Computed values

* RbTlMg2F6 (#123): PET-MAD-S 1.6 (machine-learned potential) lowest optical-branch frequency at the BZ center (negative for an imaginary mode) 65.91 cm⁻¹